Crystal  Space group  Case  Functional  Result
HP-Bi2O3  -  -  a photovoltaic cell's simulation (drift-diffusion, with HSE06's gap and AMSET on r2SCAN's bands)  PCE under a 450 nm laser 43.2 %; J–V curve fill factor at a laser wavelength of 450 nm 76 %; zero-bias spectral responsivity (SR) at a laser wavelength of 450 nm 272 mA/W; PV cell open circuit voltage under laser light (λ = 450 nm) 2.08 V
rhombohedral Zn5Se4S  R3m  light: 450, lifetime: 1, gap: G0W0, bands: semilocal  a photovoltaic cell's simulation (drift-diffusion, with G0W0's gap and AMSET on r2SCAN's bands)  PCE under a 450 nm laser 57.5 %; PV cell open circuit voltage under laser light (λ = 450 nm) 2.23 V; zero-bias spectral responsivity (SR) at a laser wavelength of 450 nm 326 mA/W; J–V curve fill factor at a laser wavelength of 450 nm 79 %
trigonal Zn5SeS4  P3m1  light: 450, lifetime: 1, gap: G0W0, bands: semilocal  a photovoltaic cell's simulation (drift-diffusion, with G0W0's gap and AMSET on r2SCAN's bands)  PCE under a 450 nm laser 0.00 %
rhombohedral Cd5SeS4  R3m  -  a photovoltaic cell's simulation (drift-diffusion, with HSE06's gap and AMSET on r2SCAN's bands)  PCE under a 450 nm laser 38.1 %; J–V curve fill factor at a laser wavelength of 450 nm 85 %; zero-bias spectral responsivity (SR) at a laser wavelength of 450 nm 361 mA/W; PV cell open circuit voltage under laser light (λ = 450 nm) 1.25 V
rhombohedral CdGa4As4S  R3m  -  a photovoltaic cell's simulation (drift-diffusion, with HSE06's gap and AMSET on r2SCAN's bands)  PCE under a 450 nm laser 32.0 %; J–V curve fill factor at a laser wavelength of 450 nm 84 %; zero-bias spectral responsivity (SR) at a laser wavelength of 450 nm 361 mA/W; PV cell open circuit voltage under laser light (λ = 450 nm) 1.05 V
orthorhombic MgZnTe2  Pmn21  -  a photovoltaic cell's simulation (drift-diffusion, with HSE06's gap and AMSET on r2SCAN's bands)  PCE under a 450 nm laser 61.8 %; J–V curve fill factor at a laser wavelength of 450 nm 86 %; zero-bias spectral responsivity (SR) at a laser wavelength of 450 nm 359 mA/W; PV cell open circuit voltage under laser light (λ = 450 nm) 2.00 V
chalcopyrite MgSiAs2  -  -  a photovoltaic cell's simulation (drift-diffusion, with HSE06's gap and AMSET on r2SCAN's bands)  PCE under a 450 nm laser 38.08 %; J–V curve fill factor at a laser wavelength of 450 nm 85 %; zero-bias spectral responsivity (SR) at a laser wavelength of 450 nm 352 mA/W; PV cell open circuit voltage under laser light (λ = 450 nm) 1.28 V
tetragonal NdZnAsO  P4/nmm  -  a photovoltaic cell's simulation (drift-diffusion, with HSE06's gap and AMSET on r2SCAN's bands)  PCE under a 450 nm laser 11.24 %; J–V curve fill factor at a laser wavelength of 450 nm 68 %; zero-bias spectral responsivity (SR) at a laser wavelength of 450 nm 157 mA/W; PV cell open circuit voltage under laser light (λ = 450 nm) 1.06 V